Calculated properties

Crystal	Space group	Case	Method	Remark	Formation energy per atom [eV atom⁻¹]
GeSn4S7Se3	No. 156	-	rev-vdW-DF2	-	-0.40
Ag2HgSiS2Te2	C2	-	r²SCAN	-	-0.27
Hf3Ni	No. 139	-	TM	doubtful: it includes the strain energy of another functional's geometry	0.07
Pt3SSe5	No. 8	-	r²SCAN-L	doubtful: it includes the strain energy of another functional's geometry	-0.40
Hg2Al2SeTe3	No. 5	-	SG4	doubtful: it relaxed to a cell whose proportions differ from the given one's by over 8%	-0.17
Fe6Cu3PdIr2	P4/mmm	-	GGA-PBEsol	-	0.09
Li3AgSc4Se8	No. 164	-	PET-OMAD-S (machine-learned potential)	-	-1.48
TaFe6In	No. 123	-	PET-OMat-S (machine-learned potential)	-	0.09
ordered Ta0.5Nb0.5O2	No. 31	-	DFT-LDA	doubtful: it includes the strain energy of another functional's geometry	-2.94
wurtsalt ZnZrN2	-	-	r²SCAN	-	-1.12
AlWMo2Co12	P-6m2	-	PET-OMat-S (machine-learned potential)	-	-0.09
Y4HfRh5	P4/mmm	-	PET-OMat-S (machine-learned potential)	-	-0.85
TaWIr6	P-6m2	-	GGA-PBEsol	-	-0.53
KAu3S2	No. 166	-	r²SCAN	-	-0.23
Cu3FeS4	No. 121	-	BLYP	doubtful: it includes the strain energy of another functional's geometry	-0.29
Y8AlSb3Te4	No. 166	-	GAM	doubtful: it includes the strain energy of another functional's geometry	-0.61
CoAuAgIn	No. 119	-	DFT-LDA	doubtful: it includes the strain energy of another functional's geometry	0.12
Y5Mn3Sb8	No. 166	-	r²SCAN	-	-0.80
Mn5Co6Ge	No. 71	-	r²SCAN	-	-0.20
Pd6PTe2	No. 107	-	GGA-PBEsol	-	-0.26
Co2Nb3Ge4	C2/m	-	HSE	doubtful	-0.22
GdAgS2	No. 109	-	BEEF-vdW	doubtful: it includes the strain energy of another functional's geometry	-1.37
Ba2TlNbO6	No. 225	-	rev-vdW-DF2	doubtful: it includes the strain energy of another functional's geometry	-2.52
Y2Zr2BiSb	Cmcm	-	r²SCAN	-	-0.82
TiSSe	No. 5	ordered variant in C2	vdW-DF-cx	doubtful: it includes the strain energy of another functional's geometry	-0.98
SrYMg4Pt2	Amm2	-	HSE	-	-0.70
C10H8Cl2AuI2N2	P-1	-	HSE06+D3(BJ)	doubtful: it includes the strain energy of another functional's geometry	-0.02
LaAuZnBi2	No. 156	-	HSE	-	-0.55
Y4IrTe3	No. 139	-	r²SCAN	-	-1.23
HfPo	No. 216	-	r²SCAN+SOC	-	0.73
SrNb2O6	No. 162	-	rSCAN	-	-3.13
Nb4B2GeSe	No. 187	-	GGA-PBEsol	-	-0.70